PBEsol on HSE06 geometries predicts that Rh on Hf's site in HfZrO4 (Pc) (polar orthorhombic phase, Hf and Zr in alternate (001) planes, charge -2, spin 1/2, about C1 symmetry, nucleus: O with 2 Zr at 1.96 to 2.05 Å and 1 Rh at 2.26 Å, 2.26 Å from the atom with the most spin) has an isotropic ¹⁷O hyperfine coupling a of -62.2 MHz, an axial ¹⁷O hyperfine coupling b (A∥ = a + 2b) of -15.9 MHz, a quadrupole coupling eQVzz/h of ¹⁷O of -2.16 MHz and a net spin on the atom (in its Voronoi cell) of 0.105 electrons.

hybrid DFT (HSE06) predicts that the La-vacancy pair (La_Zr–V_O) in monoclinic zirconium dioxide (P2_1/c, No. 14) (charge +2, spin 1/2, on the O site with 3 Zr at a mean 2.09 Å, about C1 symmetry, nucleus: O with 2 Zr at 1.98 to 2.19 Å and 1 La at 2.40 Å, 2.43 Å from the atom with the most spin) has an isotropic ¹⁷O hyperfine coupling a of -32.8 MHz, an axial ¹⁷O hyperfine coupling b (A∥ = a + 2b) of -31.4 MHz, a quadrupole coupling eQVzz/h of ¹⁷O of -3.26 MHz, a field-gradient asymmetry η of 0.74, a net spin on the atom (in its Voronoi cell) of 0.190 electrons and a net s spin on the atom (in its PAW sphere) of 0.005 electrons.

PBEsol on HSE06 geometries gives the Zr-vacancy pair (Zr_Hf–V_O) in ferroelectric orthorhombic hafnia (charge +1, spin 1/2, on the O site with 3 Hf at a mean 2.10 Å, about C1 symmetry, nucleus: O with 3 Hf at 2.05 to 2.14 Å, 3.2 Å from the atom with the most spin) (remark: the electron may be partly the host's own) an isotropic ¹⁷O hyperfine coupling a of -10.7 MHz, an axial ¹⁷O hyperfine coupling b (A∥ = a + 2b) of -3.47 MHz, a quadrupole coupling eQVzz/h of ¹⁷O of 1.11 MHz and a net spin on the atom (in its Voronoi cell) of 0.046 electrons.

PBEsol on HSE06 geometries gives the Hf-Si pair (Hf_Al–Si_Al) in alpha-aluminum oxide (charge -1, spin 1/2, about C3 symmetry, nucleus: O with 3 Al at 1.85 to 1.95 Å and 1 Si at 1.87 Å, 1.87 Å from the atom with the most spin, mean of 3 alike) (remark: this charge is never the stable one) an isotropic ¹⁷O hyperfine coupling a of -87.2 MHz, an axial ¹⁷O hyperfine coupling b (A∥ = a + 2b) of -10.8 MHz, a quadrupole coupling eQVzz/h of ¹⁷O of 1.84 MHz and a net spin on the atom (in its Voronoi cell) of 0.081 electrons.

r2SCAN on HSE06 geometries predicts that N on O's site next to Zn on Ga's site in β-Ga2O3 (C2/m) (charge +3, spin 1/2, on the Ga site with 4 O at a mean 1.84 Å and the O site with 3 Ga at a mean 1.91 Å, about Cs symmetry, nucleus: O with 1 N at 1.36 Å and 2 Ga at 1.97 to 2.25 Å, 1.36 Å from the atom with the most spin, mean of 2 alike) (remark: in a test radical the isotropic part was over 25% off the all-electron value) has an isotropic ¹⁷O hyperfine coupling a of -22.7 MHz and an axial ¹⁷O hyperfine coupling b (A∥ = a + 2b) of -21.8 MHz.

DD-PBE0 on HSE06 geometries gives the Al-Ga pair (Al_Si–Ga_Si) in α-quartz silicon dioxide (charge -1, spin 1/2, about C1 symmetry, nucleus: O with 1 Al at 1.82 Å and 1 Ga at 1.90 Å, with the most spin) an isotropic ¹⁷O hyperfine coupling a of -59.7 MHz, an axial ¹⁷O hyperfine coupling b (A∥ = a + 2b) of -138 MHz, a quadrupole coupling eQVzz/h of ¹⁷O of -15.8 MHz and a net spin on the atom (in its Voronoi cell) of 0.958 electrons.